When Mn on Ga's site next to interstitial Li in wurtzite GaN in P63mc (charge +1, spin 2, about C1 symmetry, nucleus: Ga with 4 N at 1.88 to 2.00 Å and 1 Li at 2.33 Å, 3.39 Å from the atom with the most spin) is calculated with HSE, the quadrupole coupling eQVzz/h of ⁶⁹Ga is -25.2 MHz, the field-gradient asymmetry η is 0.50, the net spin on the atom (in its Voronoi cell) is 0.013 electrons, the net s spin on the atom (in its PAW sphere) is 0.005 electrons, the net p spin on the atom (in its PAW sphere) is 0.009 electrons and the net d spin on the atom (in its PAW sphere) is 0.002 electrons. We ran PBEsol on HSE06 geometries on Rh on Ga's site in β-Ga2O3 in C2/m (charge +1, spin 1/2, on the Ga site with 6 O at a mean 2.00 Å, about Cs symmetry, nucleus: Ga with 4 O at 1.82 to 1.90 Å, 3.34 Å from the atom with the most spin) and found that its quadrupole coupling eQVzz/h of ⁶⁹Ga is 19.8 MHz and its net spin on the atom (in its Voronoi cell) is 0.004 electrons.